- single interstitial W atom in a-Pd80Si20, atom relaxed after insertion at the largest voids, unweighted mean over sites: r²SCAN (remark: not checked against measurements; a learned potential made the glass) E_sol (ref. bulk W) 1.59 eV, solution energy at the easiest hop's saddle against bulk W 2.63 eV